Calculated properties

Calculations on the basal 90° Shockley partial in SiC in P63mc (4H polytype, Burgers vector 1/3⟨1-100⟩, line along ⟨11-20⟩, glide plane (0001), core structure: glide set, with the double-period reconstruction, dipole array with cores 19 Å apart) with r2SCAN (remark: not checked against measurements) yield a core energy (core radius b, mean of the C and Si cores) of 0.580 eV/Å, a line energy (core, elastic and stacking fault parts, mean of the C and Si cores) of 1.394 eV/Å, a prelogarithmic elastic factor of 0.374 eV/Å and an excess volume per unit length (mean of the C and Si cores) of 0.7 Å³/Å.
Calculations on the Shockley partial with its Burgers vector at 30° to the dislocation line in cubic indium arsenide in No. 216 (Burgers vector 1/6⟨112⟩, line along ⟨110⟩, glide plane (111), core structure: glide set, with its core atoms paired along the line, dipole array with cores 21 Å apart) with r2SCAN (remark: not checked against measurements; the cell has little or no gap, so it may not be converged) yield a core energy (core radius b, mean of the As and In cores) of 0.127 eV/Å and a line energy (core, elastic and stacking fault parts, mean of the As and In cores) of 0.310 eV/Å.
With r2SCAN, we obtain for the 90° Shockley partial dislocation on the basal plane in hexagonal gallium nitride in No. 186 (Burgers vector 1/3⟨1-100⟩, line along ⟨11-20⟩, glide plane (0001), lowest core structure found, dipole array with cores 15 Å apart) (remark: not checked against measurements; a split core, whose energy depends on the cell) a core energy (core radius b, mean of the Ga and N cores) of 0.689 eV/Å and a line energy (core, elastic and stacking fault parts, mean of the Ga and N cores) of 1.238 eV/Å.
Calculations on the Frank partial of interstitial type in Ge in Fd-3m (Burgers vector 1/3⟨111⟩, line along ⟨110⟩, fault plane (111), core structure: 5/7 ring, with every atom fourfold, dipole array with cores 20 Å apart) with r2SCAN (remark: not checked against measurements; the cell has little or no gap, so it may not be converged) yield a core energy (core radius b) of 0.666 eV/Å and a line energy (core, elastic and stacking fault parts) of 0.947 eV/Å.
Calculations on the 1/2⟨110⟩{001} edge dislocation in cubic zinc sulfide in No. 216 (Burgers vector 1/2⟨110⟩, line along ⟨110⟩, glide plane (001), lowest core structure found, dipole array with cores 19 Å apart) with r2SCAN (remark: not checked against measurements; depends a little on where the elastic correction puts the line; the crystal between the cell's cores is strongly sheared) yield a core energy (core radius b, mean of the S and Zn cores) of 0.533 eV/Å.
Calculations on the 1/2⟨110⟩{001} edge dislocation in cubic boron nitride in No. 216 (Burgers vector 1/2⟨110⟩, line along ⟨110⟩, glide plane (001), lowest core structure found, dipole array with cores 11 Å apart) with r2SCAN (remark: not checked against measurements; depends a little on where the elastic correction puts the line; the crystal between the cell's cores is strongly sheared) yield a core energy (core radius b, mean of the B and N cores) of 1.230 eV/Å.
With r2SCAN, we obtain for the 90° Shockley partial in Si in Fd-3m (Burgers vector 1/6⟨112⟩, line along ⟨110⟩, glide plane (111), core structure: glide set, with the single-period reconstruction, dipole array with cores 19 Å apart) (remark: not checked against measurements) a core energy (core radius b) of 0.125 eV/Å, a line energy (core, elastic and stacking fault parts) of 0.598 eV/Å, a prelogarithmic elastic factor of 0.214 eV/Å and an excess volume per unit length of -0.4 Å³/Å.
With r2SCAN, we obtain for the perfect 60° dislocation in BP in F-43m (Burgers vector 1/2⟨110⟩, line along ⟨110⟩, glide plane (111), core structure: glide set, with a 5/7 ring and a single period, dipole array with cores 16 Å apart) (remark: not checked against measurements; the cell has little or no gap, so it may not be converged) a core energy (core radius b, mean of the B and P cores) of 0.696 eV/Å and a line energy (core and elastic parts, mean of the B and P cores) of 2.073 eV/Å.